{"formula": "monoclinic Ca4PdGe", "sg": "C2/c, #15", "xc": "r2SCAN", "Pd 4d electron count per atom (filled states)": 9.7, "occupied Pd 4d band center relative to the Fermi level [eV]": -3.06, "Ge 4s electron count per atom (filled states)": 1.8, "occupied Ge 4s band center relative to the Fermi level [eV]": -8.05, "Ge 4p electron count per atom (filled states)": 4.4, "occupied Ge 4p band center relative to the Fermi level [eV]": -1.66}
{"formula": "tetragonal CeTaN2S", "sg": "P4mm, #99", "xc": "r2SCAN", "absolute value of the spin moment μ_S at the Ce site (SOC included) [Bohr magnetons]": 0.79}
{"formula": "monoclinic RbKNaBr3", "sg": "P21/m, #11", "xc": "r²SCAN+rVV10", "first-neighbor distance r(Na–Br) [Å]": 2.87, "first-neighbor distance r(K–Br) [Å]": 3.25, "first-neighbor distance r(Rb–Br) [Å]": 3.43}
{"formula": "orthorhombic MgZrIn2", "sg": "Cmmm, #65", "xc": "r2SCAN", "ħω_p [eV]": 4.86, "RMS Fermi velocity [×10⁵ m/s]": 7.39, "resistivity–mean free path product (ρλ) [×10⁻¹⁶ Ω m²]": 16.5, "lowest plasma frequency ω_p [eV]": 3.90, "largest principal plasma frequency [eV]": 5.35, "ρλ product along the best axis [×10⁻¹⁶ Ω m²]": 12.8}
{"formula": "Ba4MgZn3", "sg": "P4/mmm", "xc": "r2SCAN", "Bader volume averaged over Ba sites [Å3]": 32.8, "Bader volume averaged over Mg sites [Å3]": 39.5, "Bader volume averaged over Zn sites [Å3]": 38.7}
{"formula": "C13H9BCl3N", "sg": "P-1", "xc": "r²SCAN+rVV10", "elastic shear modulus [GPa]": 4.6, "elastic modulus [GPa]": 12.4, "lateral contraction ratio ν": 0.34, "theoretical density [g/cm^3]": 1.64, "bulk modulus (K) [GPa]": 12.4, "Ranganathan–Ostoja-Starzewski anisotropy index": 4.3}
{"formula": "cubic Rb4CaNp3O12", "sg": "Im-3m, #229", "xc": "r2SCAN", "energy above the convex hull [meV/atom]": 0.0, "cohesive energy [eV atom⁻¹]": 5.51, "theoretical density [g/cm^3]": 6.67, "formation energy with SOC [eV atom⁻¹]": -2.935}
{"formula": "CsLuMnSe3", "sg": "Cmcm", "xc": "r²SCAN+rVV10 shifted to the HSE06 gap", "index of refraction along a at a wavelength of 589 nm": 2.47, "refractive index along the b axis at 589 nm": 2.27, "refractive index at 589 nm for light polarized along c": 2.51}